Simulation summary

Fe19Si12O48 (P-1, No. 2), neutral vacant O site, O-rich / r2SCAN / E_form: 5.18 eV
V5Ga2C3 (R-3m, No. 166), neutral vacant C site, C-rich / r2SCAN / E_form: 1.22 eV
Sn2O3 (P2_1/c, No. 14), neutral vacant O site, O-rich / HSE06 / E_form: 4.14 eV
Ba4Sn4O11 (Amm2), neutral O vacancy, O-rich / r2SCAN / E_form: 3.11 eV